Computed values

| Compound | Space group | System | Theory | Result |
|---|---|---|---|---|
| Be<sub>13</sub>BCl<sub>5</sub>F<sub>24</sub> | Cm | - | r²SCAN | ΔH<sub>f</sub> -3.1 eV atom⁻¹ |
| Na2NiRh3Si4 | Pmm2 | - | r²SCAN+rVV10 | bulk modulus B<sub>0</sub> 77 GPa |
| barium sulfate (BaSO<sub>4</sub>) | Pnma | (210)-oriented surface | GGA-PBEsol | ionization potential 7.0 eV |
| LiNb<sub>2</sub>S<sub>4</sub> | R-3m | - | optB86b-vdW | volumetric mass density 4.39 g/cc; energy relative to competing phases 26 meV atom⁻¹; D(E<sub>F</sub>) 0.43 per eV per atom |
| Sr<sub>11</sub>CaGdBi<sub>11</sub>Cu<sub>12</sub>S<sub>36</sub> | Pm | - | r²SCAN | bulk modulus B<sub>0</sub> 53 GPa |
| La<sub>3</sub>Si<sub>6</sub>N<sub>11</sub> | P4bm | - | PBEsol, at the ground state's structure | estimated energy of the trivalent cerium 5d state below the bottom of the conduction band 0.62 eV |
| Pd<sub>6</sub>Ge<sub>2</sub>Te | Pnma | - | r²SCAN+rVV10 | volumetric mass density 10.38 g/cc; energy relative to competing phases 78 meV atom⁻¹; crystal binding energy relative to isolated atoms 4.55 eV atom⁻¹; D(E<sub>F</sub>) 0.40 per eV per atom |
| Ti<sub>2</sub>BN | Cmcm | - | r²SCAN | cell volume per atom 10 Å³/atom |